First-principles data

cubic AlCuY<sub>2</sub> (space group No. 225) by DFT (PBEsol) -> elastic tensor component C<sub>44</sub> 44.21 GPa, ν<sub>H</sub> 0.300, v<sub>L</sub> (polycrystal) 4.711 km/s, transverse sound velocity v<sub>t</sub> of the polycrystalline aggregate 2.519 km/s, Debye temperature from elastic wave velocities 299.3 K
Ba2Zn2SiPb (space group Amm2) by SG4 -> volume 29 A^3/atom
monoclinic Ti<sub>4</sub>TaHf (space group No. 12) by HSE06 hybrid DFT -> volume 18 A^3/atom
Nb6CN2 (space group P312) by BEEF-vdW -> formation energy per atom -0.8 eV atom⁻¹
zinc-blende BeS (space group F-43m), +1% biaxial strain in the (110) plane by r2SCAN meta-GGA -> calculated minimum direct band gap 6.101 eV
triclinic Sc<sub>2</sub>AsPSe<sub>8</sub> (space group No. 1) by rVV10 -> VRH shear modulus G 15.43 GPa, polycrystalline Young's modulus (Hill) 39.86 GPa, ν<sub>H</sub> 0.292
rhombohedral Zr<sub>2</sub>BiNaO<sub>6</sub> (space group No. 146) by DFT (PBEsol) -> Debye temperature from elastic wave velocities 436.2 K
InTiAl2Sb4 (space group I-4) by HSE06 hybrid DFT -> volume 32 A^3/atom